{"formula": "monoclinic Cs₄AuI₂Br", "sg": "P2/m", "xc": "r²SCAN+rVV10 shifted to the HSE06 gap", "direct absorption onset at α = 1 μm⁻¹ [eV]": 4.03, "calculated onset–gap separation (E_onset − E_gap) [eV]": 0.06, "direct absorption onset at α = 10 μm⁻¹ [eV]": 4.11, "α_dir(589 nm) [per μm]": 0.00, "η_max of an ideal 0.5 μm thick solar cell (direct transitions only) [%]": 0.0}
{"formula": "C13H17NO4S", "sg": "P21", "xc": "r²SCAN+rVV10 shifted to the HSE06 gap", "direct absorption onset at α = 1 μm⁻¹ [eV]": 5.29, "calculated onset–gap separation (E_onset − E_gap) [eV]": 0.01, "direct absorption onset at α = 10 μm⁻¹ [eV]": 5.29, "α_dir(589 nm) [per μm]": 0.00, "η_max of an ideal 0.5 μm thick solar cell (direct transitions only) [%]": 0.0}